DFT results

Q: What does SevenNet-0 (machine-learned potential) give for Fe4GaGePd2Pt2Si2 [I4mm, no. 107]?
A: The heat of formation is -0.44 eV atom⁻¹.

Q: What does PBEsol+D3 give for Al2GaP3 [P31m, no. 157] (remark: doubtful: it includes the strain energy of another functional's geometry)?
A: The heat of formation is -0.51 eV atom⁻¹.

Task: estimate the r²SCAN result for Ga2OY4 [I4/mmm, no. 139].
Answer: heat of formation -1.34 eV atom⁻¹

Task: estimate the HSE result for Ag4Hg2SiGeS2Te6 [Cm].
Answer: heat of formation -0.23 eV atom⁻¹

Q: What does vdW-DF-C09 give for B2CLu [Pbam, no. 55] (remark: doubtful: it includes the strain energy of another functional's geometry)?
A: The heat of formation is -0.65 eV atom⁻¹.

Task: estimate the PET-OMAD-S (machine-learned potential) result for AlCu [P2_1/m, no. 11].
Answer: heat of formation -0.18 eV atom⁻¹
In the lab, AlCu (C2/m) shows a formation enthalpy of -9.5 kcal/mol (298 K).

Q: What does r²SCAN give for W3Te4 [R-3]?
A: The heat of formation is -0.07 eV atom⁻¹.

Q: What does r²SCAN give for VNbO4 [P2/c]?
A: The heat of formation is -2.82 eV atom⁻¹.

Task: estimate the BEEF-vdW result for ZrSn2Se6 [R-3] (remark: doubtful: it includes the strain energy of another functional's geometry).
Answer: heat of formation -0.58 eV atom⁻¹

Task: estimate the HSE result for L21 AlCo2Ta (remark: doubtful: it includes the strain energy of another functional's geometry).
Answer: heat of formation -0.57 eV atom⁻¹

Q: What does PET-OMAD-S+D3(BJ) (machine-learned potential) give for AuAlClBr3 [P1]?
A: The heat of formation is -0.90 eV atom⁻¹.

Q: What does r²SCAN give for GaIn2SeTe2 [I4mm, no. 107]?
A: The heat of formation is -0.36 eV atom⁻¹.

Task: estimate the GGA-PBEsol result for Mn2AlO6 [P-31m].
Answer: heat of formation -1.98 eV atom⁻¹

Task: estimate the HSE result for GeH3Rb [P2_1/m, no. 11].
Answer: heat of formation -0.15 eV atom⁻¹

Q: What does rSCAN give for AsFeTi [P-62m, no. 189] (remark: doubtful: it includes the strain energy of another functional's geometry)?
A: The heat of formation is -0.60 eV atom⁻¹.

Task: estimate the HSE result for Al5V4 [I4/mmm, no. 139] (remark: doubtful: it includes the strain energy of another functional's geometry).
Answer: heat of formation -0.23 eV atom⁻¹

Task: estimate the MACE-MPA-0 (machine-learned potential) result for AlCdCuHgSe4 [I-4, no. 82].
Answer: heat of formation -0.53 eV atom⁻¹

Q: What does GGA-PBEsol give for TiNb2Mn3 [P4/mmm]?
A: The heat of formation is -0.22 eV atom⁻¹.

Task: estimate the GGA-PBEsol result for ordered Rb0.5K0.5Br0.5I0.5 [P4/mmm, no. 123].
Answer: heat of formation -1.73 eV atom⁻¹

Q: What does SevenNet-l3i5+D3(BJ) (machine-learned potential) give for AlGa2O6Sc [C2/c, no. 15]?
A: The heat of formation is -2.61 eV atom⁻¹.

Task: estimate the GGA-PBEsol result for LaAgPb [P63mc].
Answer: heat of formation -0.53 eV atom⁻¹

Q: What does GGA-PBEsol give for Sc4NiCu2Ga [R-3m]?
A: The heat of formation is -0.44 eV atom⁻¹.

Task: estimate the PET-OMat-S (machine-learned potential) result for Cu5Ir4NiPt4 [P1, no. 1].
Answer: heat of formation 0.02 eV atom⁻¹

Task: estimate the HSE result for GaGeRu6 [P-6m2, no. 187].
Answer: heat of formation 0.08 eV atom⁻¹